Computed values

Formula, Space group, Case, Theory, Remark, Result
Ba2FHfO4Rb, I4/mcm, -, r2SCAN meta-GGA, -, V/N 19.0 Å³ per atom
CuNb3O8, P2_1/c, -, r2SCAN meta-GGA, -, "κ_lat along the a axis at 300 K from the phonon Boltzmann equation in r2SCAN 1.89 W/m-K; r2SCAN lattice thermal conductivity κL in the b direction at 300 K from the phonon Boltzmann equation 2.44 W/m-K; lattice contribution to the c-axis thermal conductivity at 300 K from Boltzmann transport theory at the r2SCAN level 1.67 W/m-K; MFP below which phonons contribute 50% of κ_lat at 300 K (r²SCAN, BTE) 15.1 nm; isotope-pure κph at T = 300 K, averaged over directions (BTE, r2SCAN) 1.96 W/m-K; four-phonon (4ph) share of scattering among the phonons responsible for heat transport at 300 K from the Peierls–Boltzmann equation in r2SCAN 13.5 %"
Bi2Li5MgSbSr, R3m, temperature: 300, r²SCAN+rVV10, -, "highest principal lattice thermal conductivity (LTC) at 300 K from an r2SCAN phonon BTE calculation 1.75 W/m-K; isotope-pure κph at T = 300 K, averaged over directions (BTE, r2SCAN) 1.55 W/m-K; four-phonon (4ph) share of scattering among the phonons responsible for heat transport at 300 K from the Peierls–Boltzmann equation in r2SCAN 18.6 %; MFP below which phonons contribute 50% of κ_lat at 300 K (r²SCAN, BTE) 25.3 nm; κ_lat along the a axis at 300 K from the phonon Boltzmann equation in r2SCAN 1.75 W/m-K; r2SCAN lattice thermal conductivity κL in the b direction at 300 K from the phonon Boltzmann equation 1.75 W/m-K"
LiLaPt2O6, Pmn21, wavelength: 193, HSE06 hybrid DFT, -, index of refraction at λ = 193 nm (HSE06) 1.75; birefringence at 193 nm from the HSE06 band structure 0.143
Ti2ReSi, Ama2, (110) surface, DFT (PBEsol), -, E_vac − EF 3.94 eV
NaO6PbVZr, R3m, -, r2SCAN meta-GGA, -, bulk modulus B 111 GPa
BeCu2S4Si, P-42m, -, r2SCAN meta-GGA, -, formation energy -0.70 eV/atom
CuHgZnGaTe4, I-4, "temperature: 900, bands: hse06, carriers: holes, doping: 19", strained cells' stresses (r²SCAN), -, longitudinal elastic constant supplied to AMSET 79 GPa
Cu6In3Lu2O12Sc, R-3, "temperature: 300, grain: 50", r²SCAN+U, -, "average lattice thermal conductivity of the isotopically pure crystal at 300 K (BTE, r2SCAN+U) 10.28 W/m-K; four-phonon contribution to the total scattering rate of heat-carrying phonons at 300 K (BTE, r2SCAN+U) 16.4 %; phonon mean free path at 50% cumulative lattice thermal conductivity at 300 K (BTE, r2SCAN+U) 80.3 nm; ratio of polycrystalline (50 nm grains) to single-crystal lattice thermal conductivity at 300 K in r2SCAN+U 44 %"
Rh3PdIn4, Im-3m, -, r²SCAN+rVV10, the magnetic order is undecided, magnetic moment 0.00 μB/atom
BiNb7, Pm-3, -, r2SCAN meta-GGA, -, bulk modulus B 170 GPa
CaNa3Si8, P-3m1, -, r2SCAN meta-GGA, -, V/N 21.7 Å³ per atom
PbLa2V2WO12, C2/c, temperature: 300, "Boltzmann equation in PET-MAD, on a structure that the potential relaxed and DFT didn't", -, "relative weight of the Wigner coherence term in κ_lat at 300 K (BTE with an ML interatomic potential) 43.94 %; relative contribution of four-phonon processes to the scattering of heat-carrying modes at 300 K, from the Boltzmann transport equation with a machine-learned potential 7.7 %; phonon mean-free-path at a normalised accumulated thermal conductivity of 0.5 at 300 K (Peierls–Boltzmann equation, ML interatomic potential) 4.7 nm; 300 K lattice thermal conductivity (LTC) along a from the Peierls–Boltzmann equation using a machine-learned potential 1.24 W/m-K; BTE-calculated LTC along the b axis at 300 K using a machine-learning force field (MLFF) 0.98 W/m-K; lattice thermal conductivity along [001] at 300 K obtained by solving the BTE with MLIP force constants 1.35 W/m-K"
ScAlZr12N16, P4/mmm, -, "r²SCAN, from the optical spectrum", -, "ωp,intra 5.11 eV"
Si6TaW2, I4/mmm, -, r2SCAN meta-GGA, -, volumetric mass density 9.62 g/cm³; ΔE vs. competing phases 26 meV per atom; cohesive energy of the solid 6.10 eV/atom; D(EF) 0.17 per eV per atom
Mg6GeO8, Fm-3m, (211) surface, r2SCAN meta-GGA, -, specific surface energy 2.23 J/m2